Simulation summary

1. trigonal LiMg₂Ni₃H₉ (P3̄m1, #164): r²SCAN formation energy from the elements -0.25 eV per atom
2. cubic Hf₆PdSb (Pm3̄, #200): PET-OMat-S (machine-learned potential) formation energy from the elements -0.27 eV per atom